DFT results

Q: What does PBEsol ΔSCF on r²SCAN+rVV10 geometries give for a surface Rh atom (bonded to H and 9 Rh, and to Si of the adsorbate; 0.1 Å above the adsorbate-free surface's top heavy atom; one of 3 alike) beside reacted SiH3(NMe2) (split into C2H6NSi (on Rh) and 3 × H (on Rh)) on clean Rh(111) (adsorbed at an areal density of 1.01/nm²) (remark: its lab check passed, but had no case like this; other products may be lower)?
A: The binding energy of the Rh 3d5/2 photoemission line (zero at the Fermi level, calibrated using one measured line) is 306.99 eV and the Rh 3d5/2 core-level shift with respect to the substrate line is -0.23 eV.